Sc-doped m-HfO2 (P21/c), 6.25 cat% Sc, with 1.56% compensating O vacancies, epitaxial constraint: polar phase (111), biaxial strain +3%, orientation of lowest energy for this phase, 1 SQS, Hf30Sc2O63 | PBEsol (remark: not checked against measurements) | shortest edge of the pseudocubic cell: 4.957 Å | middle edge of the pseudocubic cell: 5.126 Å | longest edge of the pseudocubic cell: 5.313 Å
Y/Ga co-doped Hf0.5Zr0.5O2 (3.12/3.12 cat.%, antipolar o-phase, Pbca) with 1.56% of its O sites vacant for charge balance, zero stress, one Hf15Zr15YGaO63 special quasirandom structure (SQS) | LDA (remark: not checked against measurements) | shortest edge of the pseudocubic cell: 4.974 Å | middle edge of the pseudocubic cell: 5.028 Å | longest edge of the pseudocubic cell: 5.188 Å
P21/c HfO2 with 3.12% of the cations replaced by Ca and 6.25% by Nb, zero stress, one Hf29Nb2CaO64 special quasirandom structure (SQS) | r2SCAN+rVV10 (remark: not checked against measurements) | shortest edge of the pseudocubic cell: 5.088 Å | middle edge of the pseudocubic cell: 5.186 Å | longest edge of the pseudocubic cell: 5.257 Å
P42/nmc-phase ZrO2 whose cation sites are 12.5% Sc and whose anion sites are 6.25% F, zero stress, one Zr28Sc4O60F4 special quasirandom structure (SQS) | PBEsol (remark: not checked against measurements; the tetragonal cell has distorted in this method) | shortest edge of the pseudocubic cell: 5.076 Å | middle edge of the pseudocubic cell: 5.083 Å | longest edge of the pseudocubic cell: 5.198 Å
ZrO2:Sc (Pca2₁, 6.25% cation-site substitution, 1.56% of O sites vacant for charge balance), epitaxial constraint: polar phase (111), biaxial strain -3%, orientation of lowest energy for this phase, 1 SQS, Zr30Sc2O63 | LDA (remark: not checked against measurements) | shortest edge of the pseudocubic cell: 4.969 Å | middle edge of the pseudocubic cell: 4.999 Å | longest edge of the pseudocubic cell: 5.134 Å
monoclinic (P21/c) ZrO2 with Si on 12.5% of the cation sites, stress-free, one quasi-random Zr28Si4O64 cell | LDA (remark: not checked against measurements; the monoclinic phase is strongly distorted; a more distorted form of the stress-free monoclinic phase is lower) | shortest edge of the pseudocubic cell: 5.036 Å | middle edge of the pseudocubic cell: 5.046 Å | longest edge of the pseudocubic cell: 5.279 Å
antipolar orthorhombic (Pbca) HfO2 with Sn on 3.12% of the cation sites and uncompensated vacancies on 3.12% of the O sites, stress-free, one quasi-random Hf31SnO62 cell | r²SCAN (remark: not checked against measurements) | shortest edge of the pseudocubic cell: 5.000 Å | middle edge of the pseudocubic cell: 5.070 Å | longest edge of the pseudocubic cell: 5.232 Å
Al-doped m-HfO2 (P21/c), 6.25 cat% Al, with 1.56% compensating O vacancies, epitaxial constraint: polar phase (001), biaxial strain 0%, orientation of lowest energy for this phase, 1 SQS, Hf30Al2O63 | r²SCAN (remark: not checked against measurements) | shortest edge of the pseudocubic cell: 5.010 Å | middle edge of the pseudocubic cell: 5.244 Å | longest edge of the pseudocubic cell: 5.268 Å
antipolar orthorhombic Pbca Hf0.5Zr0.5O2 with a silicon cation fraction of 6.25%, epitaxial constraint: polar phase (001), biaxial strain +3%, orientation of lowest energy for this phase, 1 SQS, Hf15Zr15Si2O64 | LDA (remark: not checked against measurements) | shortest edge of the pseudocubic cell: 4.828 Å | middle edge of the pseudocubic cell: 5.129 Å | longest edge of the pseudocubic cell: 5.384 Å
antipolar orthorhombic Pbca HfO2 with a cerium cation fraction of 25%, zero stress, one Hf24Ce8O64 special quasirandom structure (SQS) | r²SCAN | shortest edge of the pseudocubic cell: 5.137 Å | middle edge of the pseudocubic cell: 5.172 Å | longest edge of the pseudocubic cell: 5.308 Å
ZrO2, tetragonal, S.G. P42/nmc, cation sites 3.12% Zn and 3.12% W, zero stress, one Zr30ZnWO64 special quasirandom structure (SQS) | LDA (remark: not checked against measurements) | shortest edge of the pseudocubic cell: 5.029 Å | middle edge of the pseudocubic cell: 5.032 Å | longest edge of the pseudocubic cell: 5.114 Å
monoclinic (P21/c) ZrO2 with N on 3.12% of the anion sites and compensating vacancies on 1.56% of the O sites, clamped to the polar phase's (111) plane at +2% biaxial strain, in its own lowest orientation, Zr32O61N2 cell | r2SCAN+rVV10 (remark: not checked against measurements) | shortest edge of the pseudocubic cell: 4.985 Å | middle edge of the pseudocubic cell: 5.144 Å | longest edge of the pseudocubic cell: 5.340 Å
tetragonal (P42/nmc) HfO2 with Ce on 6.25% of the cation sites, with the dopants filling adjacent cation planes in turn, normal to the polar phase's b axis, stress-free, Hf30Ce2O64 cell | HSE06 (remark: not checked against measurements) | shortest edge of the pseudocubic cell: 5.080 Å | middle edge of the pseudocubic cell: 5.081 Å | longest edge of the pseudocubic cell: 5.205 Å
HfO2 in the antipolar Pbca structure, dual-substituted on the cation sublattice with 6.25% In and 6.25% Ta, zero stress, one Hf28In2Ta2O64 special quasirandom structure (SQS) | LDA (remark: not checked against measurements) | shortest edge of the pseudocubic cell: 4.947 Å | middle edge of the pseudocubic cell: 5.002 Å | longest edge of the pseudocubic cell: 5.174 Å
t-phase (P42/nmc) ZrO2 with Gd and Si dopants on 12.5% and 6.25% of the cation sites and compensating vacancies on 3.12% of the O sublattice, zero stress, one Zr26Gd4Si2O62 special quasirandom structure (SQS) | LDA (remark: not checked against measurements; the tetragonal cell is distorted, and is tetragonal only on average) | shortest edge of the pseudocubic cell: 5.049 Å | middle edge of the pseudocubic cell: 5.094 Å | longest edge of the pseudocubic cell: 5.103 Å
Al-doped m-Hf0.5Zr0.5O2 (P21/c), 6.25 cat% Al, with 1.56% compensating O vacancies, epitaxial constraint: polar phase (001), biaxial strain +2%, orientation of lowest energy for this phase, 1 SQS, Hf15Zr15Al2O63 | r2SCAN+rVV10 (remark: not checked against measurements) | shortest edge of the pseudocubic cell: 5.119 Å | middle edge of the pseudocubic cell: 5.120 Å | longest edge of the pseudocubic cell: 5.345 Å
Ga-doped m-Hf0.5Zr0.5O2 (P21/c), 6.25 cat% Ga, with 1.56% compensating O vacancies, epitaxial constraint: polar phase (001), biaxial strain 0%, orientation of lowest energy for this phase, 1 SQS, Hf15Zr15Ga2O63 | r²SCAN (remark: not checked against measurements) | shortest edge of the pseudocubic cell: 5.038 Å | middle edge of the pseudocubic cell: 5.264 Å | longest edge of the pseudocubic cell: 5.290 Å
Zr-doped orthorhombic Pbcn HfO2 with 25% of cation sites doped, zero stress, one Hf24Zr8O64 special quasirandom structure (SQS) | PBEsol | shortest edge of the pseudocubic cell: 4.924 Å | middle edge of the pseudocubic cell: 5.200 Å | longest edge of the pseudocubic cell: 5.708 Å
antipolar orthorhombic Pbca HfO2 with a silicon cation fraction of 6.25%, epitaxial constraint: polar phase (111), biaxial strain -1%, orientation of lowest energy for this phase, 1 SQS, Hf30Si2O64 | LDA (remark: not checked against measurements) | shortest edge of the pseudocubic cell: 4.920 Å | middle edge of the pseudocubic cell: 4.976 Å | longest edge of the pseudocubic cell: 5.134 Å
Ca-doped tetragonal (P42/nmc) HfO2 with Ca on 6.25% of cation sites and compensating vacancies on 3.12% of O sites, epitaxial constraint: polar phase (111), biaxial strain -2%, orientation of lowest energy for this phase, 1 SQS, Hf30Ca2O62 | r2SCAN+rVV10 (remark: not checked against measurements; the tetragonal cell is distorted, and is tetragonal only on average) | shortest edge of the pseudocubic cell: 5.065 Å | middle edge of the pseudocubic cell: 5.095 Å | longest edge of the pseudocubic cell: 5.118 Å
La/Sc co-doped HfO2 (3.12/3.12 cat.%, antipolar o-phase, Pbca) with 1.56% of its O sites vacant for charge balance, zero stress, one Hf30LaScO63 special quasirandom structure (SQS) | r²SCAN (remark: not checked against measurements) | shortest edge of the pseudocubic cell: 5.014 Å | middle edge of the pseudocubic cell: 5.088 Å | longest edge of the pseudocubic cell: 5.242 Å
P21/c HfO2 with 12.5% of the cations replaced by Y and 12.5% by Ta, zero stress, one Hf24Y4Ta4O64 special quasirandom structure (SQS) | HSE06 (remark: not checked against measurements) | shortest edge of the pseudocubic cell: 5.144 Å | middle edge of the pseudocubic cell: 5.193 Å | longest edge of the pseudocubic cell: 5.318 Å
HfO2, tetragonal, S.G. P42/nmc, cation sites 12.5% Sc and 12.5% Nb, zero stress, one Hf24Sc4Nb4O64 special quasirandom structure (SQS) | LDA (remark: not checked against measurements) | shortest edge of the pseudocubic cell: 4.994 Å | middle edge of the pseudocubic cell: 5.002 Å | longest edge of the pseudocubic cell: 5.106 Å
t-phase Hf0.5Zr0.5O2 (space group P42/nmc) with 12.5 cation% Ce, epitaxial constraint: polar phase (001), biaxial strain 0%, orientation of lowest energy for this phase, 1 SQS, Hf14Zr14Ce4O64 | r2SCAN+rVV10 (remark: not checked against measurements) | shortest edge of the pseudocubic cell: 5.093 Å | middle edge of the pseudocubic cell: 5.108 Å | longest edge of the pseudocubic cell: 5.289 Å